DFT results

Ta3AlC2 MAX phase / SCAN (remark: doubtful: it includes the strain energy of another functional's geometry) / enthalpy of formation: -0.60 eV per atom
Sr2HfRuO6 (space group I4/m) / DFT (PBE) (remark: doubtful: it includes the strain energy of another functional's geometry) / enthalpy of formation: -2.54 eV per atom
geikielite (magnesium titanate) / DFT (PBE) (remark: doubtful: it includes the strain energy of another functional's geometry) / enthalpy of formation: -2.93 eV per atom [experiment: formation enthalpy -1572.6 kJ/mol (geikielite, 298.15 K)]
tetragonal HgBa2CuO4 (space group P4/mmm, No. 123) / DFT (PBEsol) / enthalpy of formation: -1.68 eV per atom
trigonal IrRhNiAl3 (space group P3m1, No. 156) / DFT (PBEsol) / enthalpy of formation: -0.87 eV per atom
TiTaRu2 (space group P4/mmm) / DFT (PBE) (remark: doubtful: it includes the strain energy of another functional's geometry) / enthalpy of formation: -0.51 eV per atom
cubic ThGa (space group Pm-3m, No. 221) / r2SCAN meta-GGA / enthalpy of formation: -0.38 eV per atom
orthorhombic ordered YSc2.5In0.5N4 (space group C222, No. 21) / DFT-LDA / enthalpy of formation: -1.99 eV per atom